Calculated properties

NiPt3Si8 (No. 221) by LAK (remark: doubtful) -> refractive index at 589 nm 3.175, extinction coefficient at 589 nm 1.332
Hf3NbCN3 (No. 38) by HSE06 hybrid DFT -> lowest optical phonon at the zone centre (negative if imaginary) 95.28 cm⁻¹
HfNi2Si2 (No. 139), -0.75% uniaxial strain along [100] by LAK -> density of states within about 0.2 eV of the Fermi level 0.505 states/eV per atom
WSe3O12 (C2), +1% uniaxial strain along [001] by DFT (PBEsol) -> energy relative to the unstrained cell 0.534 meV/atom, uniaxial stress, positive in tension 2.140 GPa